Q: What does r²SCAN give for AlAg<sub>2</sub>La<sub>8</sub> (space group C2/m)?
A: The elastic constant (C11) is 56.3 GPa, the elastic constant (C12) is 20.6 GPa, the elastic constant (C13) is 32.6 GPa, the elastic constant (C22) is 52.3 GPa, the elastic constant (C23) is 29.0 GPa and the elastic constant (C33) is 48.7 GPa.

Task: estimate the r²SCAN+rVV10 result for HfGe<sub>2</sub>F<sub>8</sub> (space group C2/m).
Answer: electrons per atom (filled shells, F 2p) 5.6 and band centre from the valence band top (filled shells, F 2p) -3.83 eV

Task: estimate the r²SCAN+rVV10 result for Bi<sub>3</sub>Ga<sub>4</sub>As (space group R3m).
Answer: absorption of a small sphere in water (400 to 700 nm) 10 μm²/μm³ and absorption of a small sphere in water (700 to 1350 nm) 3.5 μm²/μm³

Q: What does r²SCAN give for Mg2Ag9Sn (space group P4/mmm)?
A: The states at Fermi level with spin-orbit coupling is 0.24 per eV per atom.

Task: estimate the r²SCAN result for LaPtAl3 (space group Pnma).
Answer: electrons per atom (filled shells, La 5d) 2.4, band centre from the Fermi level (filled shells, La 5d) -1.99 eV, electrons per atom (filled shells, La 4f) 0.1, band centre from the Fermi level (filled shells, La 4f) -1.52 eV, electrons per atom (filled shells, Pt 5d) 9.0 and band centre from the Fermi level (filled shells, Pt 5d) -4.44 eV

Q: What does r²SCAN give for InAg<sub>6</sub>La<sub>2</sub> (space group P-3m1)?
A: The interband ε2 (0.5 eV) is 82, the interband ε2 (0.75 eV) is 53, the interband ε2 (1 eV) is 34, the interband ε2 (1.25 eV) is 28, the interband ε2 (1.5 eV) is 25 and the interband ε2 (2 eV) is 13.

Q: What does r²SCAN + spin-orbit coupling give for barium hexafluoroplumbate (space group R-3)?
A: The valence spin splitting is 0.00 meV, the valence spin splitting coefficient α is 0.00 eV Å, the conduction spin splitting is 0.00 meV and the conduction spin splitting coefficient α is 0.00 eV Å.

Q: What does r²SCAN give for ZnV2O6 (space group C2/c)?
A: The hole mass (along b) is 1.5 m_e, the hole mass (at 2° from a) is 1.9 m_e and the hole mass (at 2° from the normal to the ab plane) is 3.7 m_e.

Task: estimate the r²SCAN result for Ta<sub>2</sub>Ba<sub>5</sub>O<sub>9</sub>Cl<sub>2</sub> (space group P6<sub>3</sub>/mmc).
Answer: quadrupole coupling size (Cl) 0.877 MHz and highest NQR line (Cl) 0.439 MHz

Task: estimate the r²SCAN result for La8RuAu2C (space group P-1).
Answer: net moment 0.11 μB/atom

Q: What does r²SCAN give for Mg<sub>2</sub>Na<sub>14</sub>S<sub>9</sub> (space group P-3)?
A: The energy of formation is -1.35 eV/atom.

Q: What does r²SCAN give for AlPtGd (space group Pnma)?
A: The log moment slope with log volume is 0.06 and the hydrostatic bulk modulus is 117 GPa.